With DFT-r2SCAN, we obtain for an O atom (bonded to 4 Zn; 3.56 Å from the defect) at interstitial H (charge +1; as a hydroxyl; nearest metals Zn at 2.4 Å, Zn at 2.4 Å, Zn at 2.6 Å, Zn at 2.8 Å and Zn at 2.8 Å) in a-GaZnO (Ga:Zn = 1:5) (remark: such values missed their lab check; a learned potential made the glass; includes a lasting rearrangement of the glass) a NQCC C_Q for ¹⁷O of -3.96 MHz and an electric-field-gradient (EFG) asymmetry η of 0.65.